Simulation summary

With r2SCAN+rVV10, we obtain for a sheet of BiSb3S6 an electron affinity (EA) of 5.07 eV.
Calculations on a sheet of SnSiSSe3 (+2.4% biaxial strain in its plane) with DFT (PBEsol) (remark: doubtful) yield an electron affinity (EA) of 5.86 eV.
Calculations on a 2D form of WMo₃O₁₂ (+0.5% uniaxial strain in its plane, at right angles to a shortest lattice vector) with DFT (PBEsol) (remark: doubtful) yield an electron affinity (EA) of 8.00 eV.
With rSCAN, we obtain for a 2D form of SnSb₂Te₄ (+1% biaxial strain in its plane) an electron affinity (EA) of 4.31 eV.
Calculations on a 2D form of W₂Mo₂S₇Se (+0.5% biaxial strain in its plane) with HSE06 hybrid DFT (remark: doubtful) yield an electron affinity (EA) of 3.93 eV.
With PBE+D3(BJ), we obtain for a 2D form of gallium monotelluride an electron affinity (EA) of 3.79 eV.
With r2SCAN meta-GGA, we obtain for a 2D form of In₄TeSeS₂ (+1% uniaxial strain in its plane, at right angles to a shortest lattice vector) (remark: doubtful) an electron affinity (EA) of 4.39 eV.
With SCAN, we obtain for a sheet of Ga2S3 an electron affinity (EA) of 6.09 eV.